DFT results

Q: What does LDA give for the neutral O self-interstitial (Oᵢ) in TiZr₂GeO₈ (I4̄, no. 82) (24-atom simulation cell)?
A: The computed widest gap in the density of states around EF is 2.970 eV and the computed electronic gap between occupied and empty levels is 2.970 eV.

Task: estimate the rVV10 result for a neutral Sb vacancy (V_Sb) (site 1 of 5) in BiSb₅Se₆Te₃ (P1, no. 1) (30-atom simulation cell).
Answer: computed widest gap in the density of states around EF 0.309 eV and computed electronic gap between occupied and empty levels 0.000 eV